Computed values

the reaction MoF2* → MoF* + F* on Mo(110)
functional: rev-vdW-DF2
transition-state Mo–F bond length for the bond being broken: 2.29 angstrom
imaginary frequency of the transition state (magnitude, rigid slab): 70 cm-1
q_ads(TS), net Bader charge: -0.64 e
ZPE difference between transition state and initial state: -0.03 eV

reaction of adsorbed Mo(NH)F3 with adsorbed H to produce adsorbed Mo(NH)F2 and HF on the Mo/N-terminated (001) surface of β-Mo2N
functional: rev-vdW-DF2
transition-state Mo–F bond length for the bond being broken: 3.49 angstrom
r(F···H) of the newly forming bond in the transition structure: 1.14 angstrom
imaginary frequency of the transition state (magnitude, rigid slab): 532 cm-1
q_ads(TS), net Bader charge: -1.40 e
ZPE difference between transition state and initial state: -0.07 eV